Calculated properties

crystal	symmetry	system	functional	remark	surface formation energy [J m⁻²]
Y3AsS2	P-3m1, trigonal	(11-20) surface, t_film = 5.9 Å	DFT-LDA	doubtful: it includes the strain energy of another functional's geometry	1.4